Ag4Cd2SiGeS8 in Pm; CAM-B3LYP (remark: doubtful: it includes the strain energy of another functional's geometry); energy of mixing from Ag2CdSiS4 and Ag2CdGeS4 in the Pmn21 structure: 0.475 meV/atom